Q: What does HISS give for the (010) surface of Sr4Ca3Au2 (space group C2/m) (8.3 Å film) (remark: doubtful: it includes the strain energy of another functional's geometry)?
A: The surface energy γ is 0.43 J/m2.

Q: What does rev-vdW-DF2 give for the (10-10) facet of Fr₂ThI₆ (space group P-3m1, #164) (21.8 Å slab) (remark: doubtful: it includes the strain energy of another functional's geometry)?
A: The surface energy γ is 0.13 J/m2.

Q: What does HSE06 hybrid DFT give for the (100) facet of Cu₂InAlS₂Se₂ (space group C2, #5) (5.5 Å slab)?
A: The surface energy γ is 0.78 J/m2.

Task: estimate the PET-MAD-S 1.6 (machine-learned potential) result for the (110) facet of V₃Rh₂ (space group I4/mmm, #139) (8.3 Å slab).
Answer: surface energy γ 2.53 J/m2

Task: estimate the DFT-LDA result for the (010) facet of PbCd₃S₄ (space group Cm, #8) (10.5 Å slab) (remark: doubtful: it includes the strain energy of another functional's geometry).
Answer: surface energy γ 0.43 J/m2

Q: What does HSE06 hybrid DFT give for the (110) facet of BaCaZnIn (space group F-43m, #216) (5.5 Å slab) (remark: doubtful: it includes the strain energy of another functional's geometry)?
A: The surface energy γ is 0.43 J/m2.

Q: What does PET-OMat-S (machine-learned potential) give for the (001) facet of Pd₆Al₅ (space group Immm, #71) (6.4 Å slab)?
A: The surface energy γ is 1.17 J/m2.

Q: What does HISS+SOC give for the (010) surface of YS2 (space group C2/m) (6.4 Å film) (remark: doubtful: it includes the strain energy of another functional's geometry)?
A: The surface energy γ is 0.80 J/m2.

Q: What does r2SCAN meta-GGA give for the (010) surface of BaIrP (space group Cmce) (7.7 Å film)?
A: The surface energy γ is 1.34 J/m2.

Task: estimate the DFT (PBEsol) result for the (100) facet of Au₂Ag (space group Pnma, #62) (11.6 Å slab).
Answer: surface energy γ 1.26 J/m2

Q: What does r2SCAN meta-GGA give for the (111) facet of antifluorite Mg₂C (9.4 Å slab)?
A: The surface energy γ is 0.97 J/m2.

Task: estimate the DFT (PBEsol) result for the (11-20) facet of CoPdNi₂ (space group P3m1, #156) (3.9 Å slab).
Answer: surface energy γ 2.34 J/m2